Calculated properties

| formula | space group | case | functional | result |
|---|---|---|---|---|
| Ba3ZrRu2O9 | P63/mmc | Cl substituting for O (next to 2 Ru), 1 in 18 | r2SCAN meta-GGA | a-axis length 5.849 Å; c 14.41 Å; mean dopant-site bond length (CN = 2) 2.367 Å; relative change in mean atomic volume 2.735 % |
| Cd2Zn2Se3Te | Pm, no. 6 | - | r2SCAN meta-GGA | a-axis length 7.342 Å; b lattice parameter 4.233 Å; c 13.96 Å |
| TaSi7C8 | R3m, no. 160 | N atom occupying a C lattice site (site 7 of 8), x_N = 3.12% | r2SCAN meta-GGA | a-axis length 3.105 Å; c 62.01 Å; mean dopant-site bond length (CN = 4) 1.945 Å; relative change in mean atomic volume -0.287 % |
| Al2WO6 | P-31m, no. 162 | - | HSE06 hybrid DFT | a-axis length 4.749 Å; c 4.271 Å; D_calc 6.645 g cm⁻³; mean nearest-neighbor separation 1.896 Å; smallest interatomic separation 1.893 Å |
| Ge9Si7 | Pmm2, no. 25 | - | r2SCAN meta-GGA | a-axis length 3.935 Å; b lattice parameter 3.936 Å; c 22.24 Å |
| WTi2C2Si | P3m1, no. 156 | Zr atom occupying a Ti lattice site (site 3 of 4), 1 in every 16 substituted | r2SCAN meta-GGA | a-axis length 3.076 Å; c 17.70 Å; mean dopant-site bond length (CN = 3) 2.224 Å; relative change in mean atomic volume 1.180 % |
| PtTe | R-3m, no. 166 | Sn atom occupying a Pt lattice site, x_Sn = 25% | r2SCAN+D3(BJ) | a-axis length 3.990 Å; c 20.78 Å; mean dopant-site bond length (CN = 6) 2.885 Å; relative change in mean atomic volume 4.818 % |
| Al5PSb4 | R3m, no. 160 | - | r2SCAN meta-GGA | a-axis length 4.272 Å; c 52.35 Å |